DFT results

formula & space group & functional & formation energy [eV per atom] & observed \\
\hline
pyrite-type NiS2 & #205 & r2SCAN+D3 & -0.46 & formation enthalpy -130 kJ/mol \\